Within r²SCAN, tetragonal InNbTa(100) in I4mm, #107 (5.2 Å film) is found to have a WF of 3.47 eV.

Within HSEsol+SOC, tetragonal Zn3PtBa(100) in I4mm, #107 (6.6 Å film) is found to have a WF of 3.31 eV.

Within GGA-PBEsol, Sb substituting for Se (site 7 of 7) in a sheet of Sn4SSe7 (1 in 21) is found to have a WF of 5.61 eV.

Within r²SCAN, L12 Ir3Ta(311) (7.0 Å film) is found to have a WF of 4.70 eV.

tetragonal Pd4RhTi5(110) in P4/mmm, #123 (8.0 Å film) was studied in GGA-PBEsol, where its WF equals 4.26 eV.

Within GGA-PBEsol, hexagonal Cu2Ni7(10-10) in P-62m, #189 (17.6 Å film) is found to have a WF of 5.09 eV.

Within r²SCAN, tetragonal MoNb5Ti2(100) in I4/mmm, #139 (9.1 Å film) is found to have a WF of 4.58 eV.

Within DFT-LDA, the (110) surface of AuCu4 in I4/m (4.1 Å film) is found to have a WF of 4.52 eV.

monoclinic PtZr2Ge(010) in P21/m, #11 (5.9 Å film) was studied in HSE, where its WF equals 3.58 eV.

Within r²SCAN, a film with its surfaces parallel to the (11-20) planes of PbYbLi (about 10 Å thick) is found to have a WF of 3.49 eV.

Within r²SCAN, the (100) surface of ScRh2Si2 in I4/mmm (3.9 Å film) is found to have a WF of 4.65 eV.

tetragonal Au3TiMg2(101) in P4/mmm, #123 (6.0 Å film) was studied in TM, where its WF equals 3.87 eV.

hexagonal InPt2Ba(10-10) in P63/mmc, #194 (12.0 Å film) was studied in HSE, where its WF equals 3.38 eV.

Within r²SCAN, orthorhombic In3Ir(100) in Pnma, #62 (3.7 Å film) is found to have a WF of 3.72 eV.

Within HSE, the (11-20) surface of Mg2Pd4In3 in P-3m1 (9.1 Å film) is found to have a WF of 4.28 eV.

Within r²SCAN, a film with its surfaces parallel to the (110) planes of CuSr2 (about 8 Å thick, with Pd for the outermost Cu) is found to have a WF of 2.59 eV.

Within GGA-PBEsol, tetragonal InPdCa2(110) in P4/mmm, #123 (9.9 Å film) is found to have a WF of 3.08 eV.

tetragonal HfTe4(110) in P4/mcc, #124 (9.2 Å film) was studied in GGA-PBEsol, where its WF equals 4.73 eV.

hexagonal GaZn2Rh(0001) in P63/mmc, #194 (7.9 Å film) was studied in DFT-LDA, where its WF equals 4.53 eV.

monoclinic Ga2Cu4Au5(100) in C2/m, #12 (8.5 Å film) was studied in r2SCAN+D4+SOC, where its WF equals 4.64 eV.

Within HSE, tetragonal Zn2AgMg(100) in I-4m2, #119 (4.1 Å film) (remark: doubtful) is found to have a WF of 3.69 eV.

Within WC, the (010) surface of AgGeSiP3 in Cm (5.6 Å film) is found to have a WF of 5.21 eV.

Within rMS-RPBEl, tetragonal NiCo2Rh(110) in P4mm, #99 (3.6 Å film) is found to have a WF of 4.47 eV.

Within HSE, tetragonal Rh2Ru(001) in I4/mmm, #139 (5.7 Å film) is found to have a WF of 4.55 eV.